Simulation summary

| formula | space group | functional | result |
|---|---|---|---|
| Pd3SrB | No. 221 | DFT (r2SCAN) | ħω_p (intraband, unscreened) 3.85 eV; lowest plasmon energy 12.75 eV; percentage of solar radiation absorbed by an opaque slab 47 %; daylight transmission at 10 nm thickness 25 %; absorptive part ε_2 of the interband dielectric function averaged from 800 to 2500 nm 20 |
| NiRhPtSn | F-43m | DFT (r2SCAN) | ħω_p (intraband, unscreened) 4.19 eV; lowest plasmon energy 18.80 eV; percentage of solar radiation absorbed by an opaque slab 45 %; daylight transmission at 10 nm thickness 25 %; absorptive part ε_2 of the interband dielectric function averaged from 800 to 2500 nm 31 |
| Zn2Ag2Sc | No. 8 | DFT (r2SCAN) | ħω_p (intraband, unscreened) 4.61 eV; minimum Drude plasma frequency over polarization directions 4.23 eV; lowest plasmon energy 11.78 eV; plasmonic FOM (−Re ε/Im ε) at 633 nm 0.26; percentage of solar radiation absorbed by an opaque slab 42 %; daylight transmission at 10 nm thickness 28 % |
| Y4TeSeS2 | No. 10 | DFT (r2SCAN) | ħω_p (intraband, unscreened) 2.75 eV; minimum Drude plasma frequency over polarization directions 1.58 eV; lowest plasmon energy 16.96 eV; plasmonic FOM (−Re ε/Im ε) at 633 nm 0.36; percentage of solar radiation absorbed by an opaque slab 46 %; daylight transmission at 10 nm thickness 48 % |
| Ni4La2SbAs3 | No. 115 | DFT (r2SCAN) | ħω_p (intraband, unscreened) 3.51 eV; minimum Drude plasma frequency over polarization directions 2.87 eV; lowest plasmon energy 15.56 eV; percentage of solar radiation absorbed by an opaque slab 48 %; daylight transmission at 10 nm thickness 29 %; spectral width of the hyperbolic regime 0.00 eV |
| Ga2Ni9Mo | No. 123 | DFT (r2SCAN) | ħω_p (intraband, unscreened) 2.29 eV; minimum Drude plasma frequency over polarization directions 1.74 eV; lowest plasmon energy 16.41 eV; plasmonic FOM (−Re ε/Im ε) at 633 nm 0.27; percentage of solar radiation absorbed by an opaque slab 33 %; daylight transmission at 10 nm thickness 15 % |
| ZrPd15Bi4 | P4/mmm | DFT (r2SCAN) | ħω_p (intraband, unscreened) 3.19 eV; minimum Drude plasma frequency over polarization directions 2.50 eV; plasmonic FOM (−Re ε/Im ε) at 633 nm 0.10; percentage of solar radiation absorbed by an opaque slab 40 %; daylight transmission at 10 nm thickness 16 %; spectral width of the hyperbolic regime 0.00 eV |
| La2AgAu4Zn3 | P-4m2 | DFT (r2SCAN) | ħω_p (intraband, unscreened) 4.73 eV; minimum Drude plasma frequency over polarization directions 4.00 eV; lowest plasmon energy 10.44 eV; plasmonic FOM (−Re ε/Im ε) at 633 nm 0.91; percentage of solar radiation absorbed by an opaque slab 30 %; daylight transmission at 10 nm thickness 40 % |